BrClF2Rb4 (space group P4/m) by GGA-PBEsol (remark: doubtful: it includes the strain energy of another functional's geometry) => energy of mixing from Rb2FBr and Rb2FCl in the P4/mbm structure 1.964 meV/atom